Simulation summary

Formula	Space group	Method	Result
monoclinic Li₃Fr₂Br₅	C2/m	r2SCAN+rVV10	electron effective mass 0.35 m_0
orthorhombic ZnGeO₃ (zinc metagermanate)	Amm2	r2SCAN meta-GGA	formation energy -1.69 eV/atom
tetragonal ZnRh₃Ni₄	I4/mmm	r2SCAN meta-GGA	formation energy -0.05 eV/atom
trigonal FeK₃Te₂O₉	P-3m1	r2SCAN+U	bulk resistivity times mean free path along the axis where the product is largest 466 ×10⁻¹⁶ Ω m²